Computed values

| Compound | Case | Functional | Mean Zn 2p3/2 core-level shift due to screening [eV] |
|---|---|---|---|
| ZnSc2S4 thiospinel | element: Zn | r²SCAN | 1.16 |